gaseous Mn(allyl)2 by ωB97M(2)//PBE0-D3(BJ) (remark: a ground state's spin is unsure) -> energy of the sextet relative to the quartet 44.1 kJ/mol
gaseous FeI by PBE0-D3(BJ) (remark: a ground state's spin is unsure) -> energy of the sextet relative to the quartet -8.4 kJ/mol
gaseous RuI3 by ωB97M(2)//PBE0-D3(BJ) -> energy of the sextet relative to the quartet 31.2 kJ/mol, energy of the doublet relative to the quartet 28.8 kJ/mol